Computed values

Within DFT-r2SCAN, an O atom (bonded to 1 In, 1 Ga and 2 Zn; to 1 In, 1 Ga and 1 Zn without the defect; 3.78 Å from the defect) at an O vacancy (charge +2; the missing O was bonded to 1 Ga and 2 Zn; nearest metals Zn at 1.9 Å, Ga at 2.1 Å, Zn at 2.6 Å, Zn at 2.8 Å and Zn at 3.3 Å) in non-crystalline InGaZnO<sub>4</sub> (remark: such values missed their lab check; a learned potential made the glass) is found to have a quadrupole coupling C_Q of ¹⁷O of 3.84 MHz and a field-gradient asymmetry η of 0.35.